DFT results

MnO (manganese(II) oxide) (No. 186) / LDA (remark: not the ground state) / net magnetic moment: 2.4 μB per atom
AuCdNiSr (No. 160), +4.5% biaxial strain parallel to (11-20), zero out-of-plane strain / SevenNet-l3i5 (machine-learned potential) / energy relative to the unstrained cell: 26.58 meV/atom / mean in-plane stress, positive in tension: 3.581 GPa
AlLaPd₂ (No. 166) / PBEsol / elastic constant C13: 68.41 GPa / elastic constant C33: 114.2 GPa / elastic constant C44: 26.25 GPa / Poisson's ratio (Hill average): 0.344 / longitudinal speed of sound in a polycrystal: 4.189 km/s / transverse speed of sound in a polycrystal: 2.045 km/s
Al₂Au₂CuSc₂Zn (No. 115) / HSE06 / volume: 17 Å³ per atom
BaO₆PbW (No. 149), at 2 GPa / HSE06 / theoretical smallest direct gap: 2.716 eV
AuNi₂W (No. 119) / PBEsol / volume: 13 Å³ per atom
hexagonal Ge2Bi2Te5 (P-3m1) / HLE16 / theoretical smallest direct gap: 1.096 eV
Te2As2S (R-3m), at 4 GPa / rev-vdW-DF2 (remark: without LO-TO splitting) / highest zone-center phonon frequency: 230 cm⁻¹
MgSnO₃ (magnesium metastannate) (No. 155) / r2SCAN / elastic constant C33: 285.1 GPa / elastic constant C44: 87.44 GPa / Poisson's ratio (Hill average): 0.278 / longitudinal speed of sound in a polycrystal: 7.131 km/s / transverse speed of sound in a polycrystal: 3.952 km/s / elastic Debye temperature: 585.0 K
HgPb₃S₂Se₂ (No. 25) / PBEsol / formation energy: -0.4 eV per atom
Cd₂MgO₅Zn₂ (No. 160), -1% (10-10) biaxial strain / PBEsol / energy relative to the unstrained cell: 1.347 meV/atom / mean in-plane stress, positive in tension: -1.590 GPa
Al₄AsP₂Sb (No. 38) / PET-OMAD-S (machine-learned potential) / formation energy: -0.4 eV per atom